Computed values

With r2SCAN+rVV10, we obtain for Ga2In2HgCl6 in P-1 a nearest neighbours (Ga–Cl) of 2.22 Å, a nearest neighbours (In–Cl) of 3.05 Å and a nearest neighbours (Hg–In) of 3.20 Å.
Calculations on FeTaHf2 in P4/mmm with r2SCAN yield a nearest neighbours (Hf–Fe) of 2.72 Å and a nearest neighbours (Hf–Ta) of 3.02 Å.
Calculations on Bi3Sn3Sc10 in P-62m with r2SCAN yield a states at the Fermi level per eV per atom of its element (Sc 3d) of 0.85, a states at the Fermi level per eV per atom of its element (Sn 5s) of 0.004, a states at the Fermi level per eV per atom of its element (Sn 5p) of 0.051, a states at the Fermi level per eV per atom of its element (Bi 6s) of 0.004 and a states at the Fermi level per eV per atom of its element (Bi 6p) of 0.039.
With r2SCAN+rVV10 shifted to the HSE06 gap, we obtain for Bi2F7 in P21/m a refractive index at 589 nm (nearly perpendicular to the bc plane) of 1.77, a refractive index at 589 nm (along b) of 1.82 and a refractive index at 589 nm (at 7° from c) of 1.86.
With r2SCAN, we obtain for Fe2CoGa in F-43m an electrons per atom (filled shells, Fe 3d) of 6.8, a band centre from the Fermi level (filled shells, Fe 3d) of -2.62 eV, an electrons per atom (filled shells, Co 3d) of 7.9, a band centre from the Fermi level (filled shells, Co 3d) of -2.30 eV, an electrons per atom (filled shells, Ga 4s) of 1.3 and a band centre from the Fermi level (filled shells, Ga 4s) of -7.78 eV.
With r2SCAN, we obtain for Ni4ZnAl3 in P4/mmm a colour CIELAB (L*) of 70, a colour CIELAB (a*) of 6, a colour CIELAB (b*) of 1 and a colour CIELAB (C*) of 6.
Calculations on GaAu2Sr6 in Fmmm with r2SCAN+rVV10 yield a shear modulus of 14.3 GPa, a Young's modulus of 35.9 GPa, a Poisson ratio of 0.26, a density of 5.10 g/cm³, a hydrostatic bulk modulus of 24.1 GPa and a universal anisotropy index of 0.40.
With r2SCAN shifted to the HSE06 gap, we obtain for FeTeS in Pmn21 a refractive index at long wavelengths of 3.95, an electronic permittivity of 15.6, a refractive index at 589 nm of 4.96, a birefringence at long wavelengths of 0.413, a birefringence at 589 nm of 0.739 and an onset of direct absorption at 1 per μm of 1.50 eV.